Computed values

With RPBE//rev-vdW-DF2, we obtain for CCHCCHCHCC/Ru(0001) (remark: the same calculation in rev-vdW-DF2 missed its lab check) an E_f (vs. CH₄(g), H₂(g)) of 9.55 eV.
With r2SCAN, we obtain for substitutional F on the O site in amorphous In-Zn-O (In:Zn = 1:5) (at an O site originally bonded to Zn at 1.90 Å, Zn at 1.91 Å, Zn at 1.92 Å, In at 2.30 Å, Fermi level at the conduction band minimum, against ½F2 and ½O2) (remark: a learned potential made the glass; not checked against measurements; one site in one model; may include the glass's own relaxation) a defect formation energy, q = +1 of -0.88 eV.